{"compound": "rhombohedral SrFeTi(PO₄)₃", "space_group": "R3c, no. 161", "method": "r²SCAN+U", "largest site-resolved magnetic moment [Bohr magnetons]": 4.05, "μ0M [T]": 0.00, "magnetic energy difference ΔE = E_other − EFM (lowest-energy other order) [meV per magnetic atom]": -19}
{"compound": "tetragonal Ti₂Mn₄Al₃", "space_group": "I4/mmm, no. 139", "method": "r²SCAN with spin-orbit coupling in second variation", "orbital magnetic moment of the most magnetic atom (r2SCAN) [Bohr magnetons]": 0.003}